Crystal & Space group & Functional & Result \\
\hline
CaAu2SnSe4 & I222 & r2SCAN+rVV10 & Au–Se nearest-neighbor distance 2.43 Å; Sn–Se nearest-neighbor distance 2.56 Å; Ca–Se nearest-neighbor distance 2.93 Å \\
ThCo9Si2 & I41/amd, no. 141 & DFT (r2SCAN) & distance between nearest cobalt atoms 2.34 Å; Co–Si nearest-neighbor distance 2.36 Å; Th–Co nearest-neighbor distance 3.05 Å \\